Simulation summary

crystal  system  functional  ionization energy [eV]
rhombohedral B<sub>4</sub>C  (01-12) surface plane  r2SCAN meta-GGA  5.52